With HSE, we obtain for L10 AuCu in P4/mmm (-2.4% uniaxial strain along [001]) a calculated band gap of 0.0 eV.
Calculations on Ga5N4As in I-4m2 with HSE12s yield a calculated band gap of 0.0 eV.